DFT results

Task: estimate the HSE06 result for the (110) surface of D03 WTa3 (4.6 Å film).
Answer: vacuum work function 4.63 eV

Q: What does rev-vdW-DF2 give for a 2D sheet of monoclinic AlMnTe4 (P2/m) (2 layers)?
A: The vacuum work function is 5.26 eV.

Task: estimate the PBEsol result for the (101) surface of tetragonal W3B2 (P4/mbm) (7.0 Å film).
Answer: vacuum work function 4.35 eV

Task: estimate the HSE06 result for the (110) surface of cubic SnRuMn2 (F-43m) (8.6 Å film) (remark: doubtful).
Answer: vacuum work function 4.50 eV

Q: What does LDA give for the (101) surface of tetragonal MgBa (P4/mmm) (12.1 Å film)?
A: The vacuum work function is 1.69 eV.

Task: estimate the LDA result for a film with its surfaces parallel to the (010) planes of AlNiPt2Co2 (about 7 Å thick (on the ordered crystal's own axes), with Ru for the outermost Al).
Answer: vacuum work function 5.16 eV

Task: estimate the HSE06 result for the (100) surface of tetragonal Al5Rh2Hf (I4/mmm) (10.1 Å film).
Answer: vacuum work function 4.59 eV

Q: What does PBEsol give for the (110) surface of D03 Fe3Ge (6.0 Å film)?
A: The vacuum work function is 4.79 eV.

Task: estimate the WC result for the (110) surface of Zr2Ru3PdSi3 (Amm2) (5.3 Å film).
Answer: vacuum work function 3.98 eV

Q: What does PBEsol give for the (100) surface of tetragonal AlAg7 (I4/mmm) (4.0 Å film)?
A: The vacuum work function is 4.51 eV.

Task: estimate the PBEsol result for the (111) surface of L12 Pt3Mg (4.5 Å film).
Answer: vacuum work function 4.87 eV

Q: What does r2SCAN+rVV10 give for the (0001) surface of rhombohedral Cu2Ni2Ru (R-3m) (10.2 Å film)?
A: The vacuum work function is 4.71 eV.

Task: estimate the HISS result for the (100) surface of Pd2NiF8 (C2/m) (4.5 Å film) (remark: not the ground state; doubtful: this k-mesh is coarse for a metal).
Answer: vacuum work function 8.44 eV

Q: What does WC give for the (110) surface of tetragonal Pd8Rh (I4/mmm) (11.6 Å film)?
A: The vacuum work function is 5.09 eV.

Task: estimate the PBEsol result for the (110) surface of monoclinic NiPt3Ta (C2/c) (8.5 Å film).
Answer: vacuum work function 4.94 eV

Task: estimate the SOGGA result for a film with its surfaces parallel to the (010) planes of NiHf2GeSi (about 8 Å thick (on the ordered crystal's own axes), with Pd for the outermost Ge).
Answer: vacuum work function 4.25 eV

Q: What does HSE06 give for the (010) surface of orthorhombic Ni2Y3Si2 (Immm) (4.1 Å film)?
A: The vacuum work function is 3.29 eV.

Q: What does HSEsol give for the (110) surface of tetragonal Pd3NbZr4 (P4/mmm) (7.2 Å film)?
A: The vacuum work function is 4.01 eV.

Q: What does PBEsol give for the (010) surface of monoclinic Ba6O5F (C2/m) (11.6 Å film)?
A: The vacuum work function is 2.41 eV.

Task: estimate the PBEsol result for the (11-20) surface of rhombohedral ZnNiBe6 (R-3m) (3.7 Å film).
Answer: vacuum work function 4.98 eV

Task: estimate the optPBE-vdW result for the (001) surface of orthorhombic Ga2NiCa (Cmcm) (13.8 Å film).
Answer: vacuum work function 4.19 eV

Task: estimate the PBEsol result for the (110) surface of monoclinic Hf2Sc2N3 (C2/m) (9.1 Å film).
Answer: vacuum work function 3.52 eV

Q: What does LDA give for the (110) surface of tetragonal AlNb2Ta (P4/mmm) (11.9 Å film)?
A: The vacuum work function is 4.91 eV.

Task: estimate the HSE06 result for the (11-20) surface of Sc2AuGa3 (P3m1) (4.3 Å film).
Answer: vacuum work function 4.24 eV

Q: What does HSE06 give for the (001) surface of orthorhombic Co3Ru2 (Immm) (12.6 Å film) (remark: doubtful: the run may have ended in a false, metastable or unconverged electronic or spin state)?
A: The vacuum work function is 3.99 eV.

Q: What does PBEsol give for a film with its surfaces parallel to the (001) planes of AlCo6Fe5 (about 12 Å thick ({110} on the underlying cubic axes), with Ni for the outermost Co)?
A: The vacuum work function is 4.85 eV.

Task: estimate the HSE06 result for the (11-20) surface of Sc4RhAu2Ag (R-3m) (9.4 Å film).
Answer: vacuum work function 3.51 eV

Q: What does r2SCAN+D3(BJ)-ATM give for the (11-20) surface of rhombohedral Al2Pt4YMg (R-3m) (8.6 Å film)?
A: The vacuum work function is 4.40 eV.

Q: What does r2SCAN+SOC give for the (101) surface of tetragonal CuHfGe2 (P4/nmm) (3.5 Å film)?
A: The vacuum work function is 4.40 eV.

Task: estimate the HSE06 result for the (010) surface of monoclinic Sn4Al2Sr3 (C2/m) (9.1 Å film) (remark: doubtful: this k-mesh is coarse for a metal).
Answer: vacuum work function 3.36 eV

Task: estimate the r2SCAN result for the (110) surface of tetragonal La4Mg3Ge (P4/mmm) (5.6 Å film).
Answer: vacuum work function 3.36 eV

Q: What does WC give for the (100) surface of orthorhombic AgAu2 (Cmcm) (4.1 Å film)?
A: The vacuum work function is 4.91 eV.